{"formula": "Si", "case": "interstitial niobium atom, lowest formation energy configuration for each q", "xc": "hybrid DFT (HSE06)", "remark": "the spin is unsure", "CTL (+1/0) referenced to the valence band edge, cell volume changed hydrostatically by -1.5% [eV]": 0.560, "CTL (+1/0) referenced to the valence band edge, cell volume changed hydrostatically by +1.5% [eV]": 0.606, "Ev-referenced +1/0 charge-state transition energy at -2% biaxial strain in the (001) plane, most favourable orientation [eV]": 0.451, "Ev-referenced +1/0 charge-state transition energy at +2% biaxial strain in the (001) plane, most favourable orientation [eV]": 0.457, "(+1/0) charge transition level above the VBM at -1% strain under uniaxial stress along [110], most favorable defect orientation [eV]": 0.496, "(+1/0) charge transition level above the VBM at +1% strain under uniaxial stress along [110], most favorable defect orientation [eV]": 0.547}
{"formula": "amorphous HfO2 with 6.7 OH/nm²", "case": "reaction O-H* + SiMe2(nBu)(NMe2) → O-SiMe2(nBu)* + HNMe2 (SiMe2(nBu)(NMe2) = butyl(dimethylamino)dimethylsilane), 1.19 nm² supercell, gas pressure 10 Pa", "xc": "transition-state theory on r2SCAN+rVV10", "remark": "this method missed its lab check on sticking probabilities; one patch of a glass that a learned potential made", "log10(k_−1/s⁻¹) for the reverse step at 250 °C": -6.2, "log10 of the reactive sticking probability at 250 °C": -6.9}
{"formula": "reaction Pt(MeCp)(CH2)(CH3)2* → Pt(MeCp)(CH3)2* + CH2* on Pt(111)", "xc": "harmonic transition-state theory on optB88-vdW//rev-vdW-DF2", "remark": "the same calculation in rev-vdW-DF2 missed its lab check on barriers", "log₁₀ of the forward rate constant kf (s⁻¹) at 200 °C": 10.0, "log₁₀ of the forward rate constant kf (s⁻¹) at 300 °C": 10.5, "log₁₀ of the forward rate constant kf (s⁻¹) at 400 °C": 10.9, "log10 of the reverse rate constant in s⁻¹ at 300 °C, per site at unit coverages": 6.2}
{"formula": "the gas-phase reaction MoO2Br2 + SiH3OH → MoO(OSiH3)(OH)Br2", "case": "second reactant: a molecular model of a lone silanol, in its smallest model; surface modeled: silica", "xc": "PW6B95-D3(BJ)//ωB97X-D3(BJ)", "remark": "not checked against measurements", "H(TS) − H(separated reactants) at 298 K on the singlet (S = 0) surface [kJ mol⁻¹]": 60.2}
{"formula": "NbBr4", "sg": "C2/m, monoclinic", "xc": "rev-vdW-DF2", "remark": "not checked against measurements", "E_f (from solid Nb and Br₂ gas) [eV/atom]": -1.17}
{"formula": "Ge-Ge bond-breaking attack of HF2⁻(aq) on the GeH(OH)2-GeH3 cluster model of germanium", "case": "with 3 extra explicit water molecules and 1 M etchant, via an associative route", "xc": "ωB97M-V/SMD//B3LYP-D4", "remark": "this method missed its lab check", "Gibbs free energy change from the separated reactants to the product complex at 25 °C [kJ mol⁻¹]": -16.1}
{"formula": "Mn at the (11-21)[1-100] symmetric tilt grain boundary of hcp Ru", "case": "1 solute atom per 0.84 nm²", "xc": "DFT (PBEsol)", "remark": "the same calculation in r2SCAN missed its lab check", "ΔE_seg for the most stable segregation site, bulk Ru substitutional reference (negative = attractive) [eV]": -0.24}
{"formula": "wurtzite GaN containing 8.33 at.% dysprosium relative to total cations", "case": "0 GPa, Ga44Dy4N48 quasirandom supercell, single configuration", "xc": "DFT (PBEsol)", "remark": "not checked against measurements", "electromechanical coupling coefficient k_t² [%]": 3.1}
{"formula": "RhF6* + AlH3* → RhF5* + AlH3F* on Rh(111)", "xc": "r2SCAN+rVV10//rev-vdW-DF2", "remark": "this method puts whole depositions too far uphill; the energy of spin polarization is rev-vdW-DF2's; the slab's lower magnetic state isn't used", "reaction energy at infinite separation of the adsorbed species [eV]": -3.89}
{"formula": "gas-phase dissociative ionization e⁻ + InHMe2 → InHMe + CH3⁺ + 2 e⁻", "xc": "r2SCAN-D4//ωB97X-D3(BJ)", "remark": "not checked against measurements", "Eth (thermochemical, 0 K) [eV]": 12.60}
{"formula": "amorphous Si3N4 with 4.3 NH2 and 4.3 NH per nm²", "case": "RuO4 adsorbed on a full inhibitor layer of octylphosphonic acid (bound by OctPO3H2 + NH2* → PC8H18O3* + NH3; 4.3 per nm²), less one molecule per cell,, 1.16 nm² cell", "xc": "r2SCAN+rVV10", "remark": "one patch of a glass that a learned potential made; the reference layer relaxed to a lower form; the slab has a lower form", "minimum interatomic distance between Ru of the adsorbed molecule and H of the inhibitor layer [Å]": 3.12, "precursor Ru height above the top non-hydrogen atom of the undisturbed layer [Å]": -0.8, "net Bader charge of the adsorbed molecule [e]": -0.06}
{"formula": "transformation of Si(OH)3(OAl(OH)2(H2O)) into Si(OH)4 and Al(OH)2(NH2)(H2O) by reaction with NH3 under aqueous conditions", "case": "1 mol dm⁻³ in pure water, undissociated forms, no explicit solvent", "xc": "ωB97M-V/C-PCM//B3LYP-D4", "remark": "checked against only a few measurements", "ΔrG(25 °C) [kJ mol⁻¹]": -2.2}
{"formula": "low-density amorphous InGaZnO4 (4.75 g/cm³)", "case": "In atom (neighbours O at 1.99, 2.06, 2.14, 2.14 and 2.51 Å; nearest metal In at 3.13 Å; 2.62 Å from the defect) at interstitial H (charge 0; as H on metal; nearest metals Zn at 1.7 Å, In at 2.6 Å, In at 2.8 Å, In at 3.0 Å and Ga at 3.2 Å)", "xc": "HSE06 on r2SCAN geometries", "remark": "a learned potential made the glass; the structure isn't a minimum in HSE06; this method's Ga and In couplings were 30 to 70% too small in two measured radicals; the isotropic part lacks core polarization; this form is never the stable one in HSE06", "isotropic hyperfine interaction with the indium-115 nucleus [MHz]": -101, "¹¹⁵In hyperfine interaction along the principal axis of weakest coupling [MHz]": -98.0, "¹¹⁵In A-tensor principal value (middle by absolute value) [MHz]": -100, "principal ¹¹⁵In hyperfine coupling constant of greatest magnitude [MHz]": -105}
{"formula": "the gas-phase reaction P(iPr)3 → PH(iPr)2 + propene", "xc": "r2SCAN-D4//PBE0-D3(BJ)", "remark": "not checked against measurements", "single-step barrier height in enthalpy at 298 K [kJ mol⁻¹]": 271.4}
{"formula": "O vacancy near the SiO2/Si0.75Ge0.25(001) interface, with Si0.75Ge0.25 strained to Si", "case": "2.0 Å into the amorphous SiO2 from interface 1, total charge 0, reaction: Si-Si + H2 → Si-H + H-Si", "xc": "HSE06 + transition-state theory with a kT/h prefactor", "remark": "one path at one site in one model; may include a change elsewhere in the stack; the reactants have a lower arrangement; not checked against measurements", "log10 of the forward rate constant (s⁻¹) from the ZPE-corrected barrier at 125 °C": -10.0, "log10 of the forward rate constant (s⁻¹) from the ZPE-corrected barrier at 400 °C": -0.4}
{"formula": "I-atom loss on electron ionization of gaseous NbI2 (products: NbI⁺ + I + 2 e⁻)", "xc": "B2GP-PLYP-D3(BJ)//ωB97X-D3(BJ)", "remark": "not checked against measurements; includes a large, rough spin-orbit shift", "Eth (thermochemical, 0 K) [eV]": 10.59}